Calculated properties

pyrochlore lanthanum stannate, Cd-on-Sn substitution, on 1 of 8 sublattice sites; r2SCAN meta-GGA; theoretical width of the largest electronic gap close to E_F 2.751 eV; theoretical energy gap between occupied and unoccupied states 0.369 eV [expt.: undoped La2Sn2O7 (cubic, Fd-3m): optical gap = 3.93 eV (hydrothermal powder, 13 nm crystallites, from absorption edge, UV-vis diffuse reflectance)]
LiNbO3-type magnesium titanate [#161], Ir-on-Mg substitution, on 1 of 8 sublattice sites; DFT (PBEsol); total magnetic moment per cell 1 Bohr magnetons; maximum local spin moment 0.104 Bohr magnetons
Ti6V2CN3 [#8]; MACE-MPA-0 (machine-learned potential); incompressibility 179 GPa
ordered Ge0.8Si0.2 [#8]; optPBE-vdW; theoretical width of the largest electronic gap close to E_F 0.414 eV; theoretical energy gap between occupied and unoccupied states 0.414 eV [expt.: Ge0.8Si0.2 (alloy, Fd-3m): band gap = 0.86 eV (single crystal)]